{"formula": "hydrogen-terminated Si(001) 2×1 surface", "case": "band of the symmetric B-H stretch of BH2 bonded to Ge and Si (one mode per cell) at the reacting site after the step BH3(g) + H* → BH2* + H2(g) (at a surface Ge atom next to Si), 2.4 nm² per periodic cell", "xc": "rev-vdW-DF2", "remark": "not checked against measurements; the product may have lower forms", "infrared band strength per cell for out-of-plane polarisation [km/mol]": 2.8}
{"formula": "α-cristobalite SiO2(101) surface with 4.9 single silanol groups per nm²", "case": "band of the bend of OH bonded to Si (mixed with the motion of the slab's own bonds; the 2nd highest in wavenumber of 3 such; one mode per cell) at the reacting site before the step Hf-O-H* + ZrCl4 → Hf-O-ZrCl3* + HCl (earlier: HfCl4 binds at O-H and loses Cl as HCl, then H2O replaces the grafted group's Cl with OH, releasing HCl (three times)), 1.6 nm² per periodic cell", "xc": "DFT (PBEsol)", "remark": "not checked against measurements; rough, from few k-points", "sum of the two in-plane components of the infrared intensity per cell [km/mol]": 76}